gas-phase abstraction Pt(CH3)2(cod) + H → Pt(CH2)(CH3)(cod) + H2, cod: 1,5-cyclooctadiene by transition-state theory with Eckart tunneling on PBE0-D3(BJ)//ωB97X-D3(BJ) (remark: not checked against measurements) -> log10 k at 100 °C (high-pressure limit, k in cm³ molecule⁻¹ s⁻¹) -12.0, log10 k at 200 °C (high-pressure limit, k in cm³ molecule⁻¹ s⁻¹) -11.8, log10 k at 300 °C (high-pressure limit, k in cm³ molecule⁻¹ s⁻¹) -11.6, log10 k at 400 °C (high-pressure limit, k in cm³ molecule⁻¹ s⁻¹) -11.4
the gas-phase reaction Hf(CH3O)(MeCp)2(CH3) + C6H5OH → Hf(OC6H5)(CH3O)(MeCp)(CH3) + MeCpH, second reactant: a molecular model of a phenolic hydroxyl; surface modeled: an oxidised carbon mask, or a resist; MeCpH: 1-methylcyclopentadiene by transition-state theory with Eckart tunneling on PBE0-D3(BJ)//ωB97X-D3(BJ) (remark: not checked against measurements; part of the path wasn't followed, so the barrier may be higher) -> log10 k at 100 °C (high-pressure limit, k in cm³ molecule⁻¹ s⁻¹) -22.2, log10 k at 200 °C (high-pressure limit, k in cm³ molecule⁻¹ s⁻¹) -21.0, log10 k at 300 °C (high-pressure limit, k in cm³ molecule⁻¹ s⁻¹) -20.2, log10 k at 400 °C (high-pressure limit, k in cm³ molecule⁻¹ s⁻¹) -19.6
the gas-phase abstraction SiH(CH3)3 + O → SiH(CH2)(CH3)2 + OH by transition-state theory with Eckart tunneling on ωB97M-V//ωB97X-D3(BJ) -> log10 k at 100 °C (high-pressure limit, k in cm³ molecule⁻¹ s⁻¹) -13.9, log10 k at 200 °C (high-pressure limit, k in cm³ molecule⁻¹ s⁻¹) -13.5, log10 k at 300 °C (high-pressure limit, k in cm³ molecule⁻¹ s⁻¹) -13.2, log10 k at 400 °C (high-pressure limit, k in cm³ molecule⁻¹ s⁻¹) -12.9
the gas-phase oxidative addition Ir(CH2CHCH2)(CO)3 + H2O → IrH(CH2CHCH2)(OH)(CO)3 by transition-state theory with Eckart tunneling on ωB97M-V//ωB97X-D3(BJ) (remark: this method missed its lab check on rates; may be far slower at low pressure) -> log10 k at 100 °C (high-pressure limit, k in cm³ molecule⁻¹ s⁻¹) -39.1, log10 k at 200 °C (high-pressure limit, k in cm³ molecule⁻¹ s⁻¹) -33.7, log10 k at 300 °C (high-pressure limit, k in cm³ molecule⁻¹ s⁻¹) -30.1, log10 k at 400 °C (high-pressure limit, k in cm³ molecule⁻¹ s⁻¹) -27.6
gas-phase oxidative addition Pt(acac)2 + NH3 → PtH(acac)2(NH2), acac: acetylacetonate by transition-state theory with Eckart tunneling on ωB97M-V//ωB97X-D3(BJ) (remark: this method missed its lab check on rates; may be far slower at low pressure) -> log10 k at 100 °C (high-pressure limit, k in cm³ molecule⁻¹ s⁻¹) -36.6, log10 k at 200 °C (high-pressure limit, k in cm³ molecule⁻¹ s⁻¹) -31.6, log10 k at 300 °C (high-pressure limit, k in cm³ molecule⁻¹ s⁻¹) -28.3, log10 k at 400 °C (high-pressure limit, k in cm³ molecule⁻¹ s⁻¹) -25.9
protonolysis reaction Ga(C2H5)3(g) + HCl(g) → Ga(C2H5)2Cl(g) + C2H6(g) by transition-state theory with Eckart tunneling on CCSD(T)//ωB97X-D3(BJ) (remark: the same calculation in ωB97M-V missed its lab check on rates; its basis overbinds saddles with such heavy atoms, so the barrier is probably too low) -> log10 k at 100 °C (high-pressure limit, k in cm³ molecule⁻¹ s⁻¹) -15.5, log10 k at 200 °C (high-pressure limit, k in cm³ molecule⁻¹ s⁻¹) -15.0, log10 k at 300 °C (high-pressure limit, k in cm³ molecule⁻¹ s⁻¹) -14.6, log10 k at 400 °C (high-pressure limit, k in cm³ molecule⁻¹ s⁻¹) -14.4
gas-phase abstraction Rh(Me-amd)(CO)2 + OH → Rh(CH3NC(CH2)NCH3)(CO)2 + H2O, Me-amd: N,N'-dimethylacetamidinate by transition-state theory with Eckart tunneling on PW6B95-D3(BJ)//ωB97X-D3(BJ) (remark: not checked against measurements; overstated, as the saddle lies below the reactants) -> log10 k at 100 °C (high-pressure limit, k in cm³ molecule⁻¹ s⁻¹) -11.9, log10 k at 200 °C (high-pressure limit, k in cm³ molecule⁻¹ s⁻¹) -12.5, log10 k at 300 °C (high-pressure limit, k in cm³ molecule⁻¹ s⁻¹) -12.8, log10 k at 400 °C (high-pressure limit, k in cm³ molecule⁻¹ s⁻¹) -13.0
gas-phase reaction Hf(CH3)2Cp2 + SiH3OH → Hf(OSiH3)(CH3)Cp2 + CH4, second reactant: a molecular model of a lone silanol, in its smallest model; surface modeled: silica by transition-state theory with Eckart tunneling on ωB97M-V//ωB97X-D3(BJ) (remark: not checked against measurements) -> log10 k at 100 °C (high-pressure limit, k in cm³ molecule⁻¹ s⁻¹) -18.6, log10 k at 200 °C (high-pressure limit, k in cm³ molecule⁻¹ s⁻¹) -18.1, log10 k at 300 °C (high-pressure limit, k in cm³ molecule⁻¹ s⁻¹) -17.8, log10 k at 400 °C (high-pressure limit, k in cm³ molecule⁻¹ s⁻¹) -17.5
protonolysis reaction MoF6(g) + HI(g) → MoF5I(g) + HF(g) by transition-state theory with Eckart tunneling on PW6B95-D3(BJ)//ωB97X-D3(BJ) (remark: the same calculation in ωB97M-V missed its lab check on rates) -> log10 k at 100 °C (high-pressure limit, k in cm³ molecule⁻¹ s⁻¹) -26.4, log10 k at 200 °C (high-pressure limit, k in cm³ molecule⁻¹ s⁻¹) -23.5, log10 k at 300 °C (high-pressure limit, k in cm³ molecule⁻¹ s⁻¹) -21.6, log10 k at 400 °C (high-pressure limit, k in cm³ molecule⁻¹ s⁻¹) -20.2
gas-phase reaction Mo(MeCp)(CO)(NO) + SiH3OH → MoH(OSiH3)(MeCp)(CO)(NO), second reactant: a molecular model of a lone silanol, in its smallest model; surface modeled: silica by transition-state theory with Eckart tunneling on r2SCAN-D4//ωB97X-D3(BJ) (remark: not checked against measurements; overstated, as the saddle lies below the reactants) -> log10 k at 100 °C (high-pressure limit, k in cm³ molecule⁻¹ s⁻¹) -9.9, log10 k at 200 °C (high-pressure limit, k in cm³ molecule⁻¹ s⁻¹) -11.0, log10 k at 300 °C (high-pressure limit, k in cm³ molecule⁻¹ s⁻¹) -11.7, log10 k at 400 °C (high-pressure limit, k in cm³ molecule⁻¹ s⁻¹) -12.2
gas-phase reaction SiCl3(CH2CH2CH3) + Si(OH)3(Si(OH)3) → Si(OH)3(SiCl2(CH2CH2CH3)) + SiCl(OH)3, second reactant: a molecular model of an oxygen vacancy, which is an Si-Si bond; surface modeled: silica by transition-state theory with Eckart tunneling on r2SCAN-D4//ωB97X-D3(BJ) (remark: not checked against measurements; another of the model's groups binds in the highest saddle, which may lie too low) -> log10 k at 100 °C (high-pressure limit, k in cm³ molecule⁻¹ s⁻¹) -44.3, log10 k at 200 °C (high-pressure limit, k in cm³ molecule⁻¹ s⁻¹) -38.7, log10 k at 300 °C (high-pressure limit, k in cm³ molecule⁻¹ s⁻¹) -35.0, log10 k at 400 °C (high-pressure limit, k in cm³ molecule⁻¹ s⁻¹) -32.4
the gas-phase ligand exchange RhCl(PF3)2 + Si2H6 → RhH(PF3)2 + SiH3SiH2Cl by transition-state theory with Eckart tunneling on PBE0-D3(BJ)//ωB97X-D3(BJ) (remark: not checked against measurements; overstated, as the saddle lies below the reactants; the pair may be trapped as a complex) -> log10 k at 100 °C (high-pressure limit, k in cm³ molecule⁻¹ s⁻¹) -10.1, log10 k at 200 °C (high-pressure limit, k in cm³ molecule⁻¹ s⁻¹) -9.8, log10 k at 300 °C (high-pressure limit, k in cm³ molecule⁻¹ s⁻¹) -9.8, log10 k at 400 °C (high-pressure limit, k in cm³ molecule⁻¹ s⁻¹) -10.2
the gas-phase reaction Hf(N(CH3)2)3Cp + HOSiH2OSiH2OH → Hf(OSiH2OSiH2OH)(N(CH3)2)2Cp + HN(CH3)2, second reactant: a molecular model of a pair of neighbouring silanols; surface modeled: silica by transition-state theory with Eckart tunneling on ωB97M-V//ωB97X-D3(BJ) (remark: not checked against measurements; a proton relay through the neighboring OH wasn't searched, and can be far lower; overstated, as the saddle lies below the reactants) -> log10 k at 100 °C (high-pressure limit, k in cm³ molecule⁻¹ s⁻¹) -11.8, log10 k at 200 °C (high-pressure limit, k in cm³ molecule⁻¹ s⁻¹) -13.2, log10 k at 300 °C (high-pressure limit, k in cm³ molecule⁻¹ s⁻¹) -14.1, log10 k at 400 °C (high-pressure limit, k in cm³ molecule⁻¹ s⁻¹) -14.7
the gas-phase oxidative addition Ru(CH2CHCHCH2)(CO)2 + NH3 → RuH(CH2CHCHCH2)(NH2)(CO)2 by transition-state theory with Eckart tunneling on PW6B95-D3(BJ)//ωB97X-D3(BJ) (remark: the same calculation in ωB97M-V missed its lab check on rates; part of the path wasn't followed, so the barrier may be higher; may be far slower at low pressure) -> log10 k at 100 °C (high-pressure limit, k in cm³ molecule⁻¹ s⁻¹) -28.5, log10 k at 200 °C (high-pressure limit, k in cm³ molecule⁻¹ s⁻¹) -25.4, log10 k at 300 °C (high-pressure limit, k in cm³ molecule⁻¹ s⁻¹) -23.3, log10 k at 400 °C (high-pressure limit, k in cm³ molecule⁻¹ s⁻¹) -21.8
gas-phase protolytic ligand exchange between WF6 and HN(CH3)2 forming W(N(CH3)2)F5 and HF by transition-state theory with Eckart tunneling on PW6B95-D3(BJ)//ωB97X-D3(BJ) (remark: the same calculation in ωB97M-V missed its lab check on rates) -> log10 k at 100 °C (high-pressure limit, k in cm³ molecule⁻¹ s⁻¹) -26.4, log10 k at 200 °C (high-pressure limit, k in cm³ molecule⁻¹ s⁻¹) -23.9, log10 k at 300 °C (high-pressure limit, k in cm³ molecule⁻¹ s⁻¹) -22.2, log10 k at 400 °C (high-pressure limit, k in cm³ molecule⁻¹ s⁻¹) -21.0
bimolecular gas-phase exchange SiCl4 + Al(C2H5)3 → SiCl3CH2CH3 + Al(C2H5)2Cl by transition-state theory with Eckart tunneling on PW6B95-D3(BJ)//ωB97X-D3(BJ) (remark: not checked against measurements) -> log10 k at 100 °C (high-pressure limit, k in cm³ molecule⁻¹ s⁻¹) -25.0, log10 k at 200 °C (high-pressure limit, k in cm³ molecule⁻¹ s⁻¹) -23.1, log10 k at 300 °C (high-pressure limit, k in cm³ molecule⁻¹ s⁻¹) -21.7, log10 k at 400 °C (high-pressure limit, k in cm³ molecule⁻¹ s⁻¹) -20.8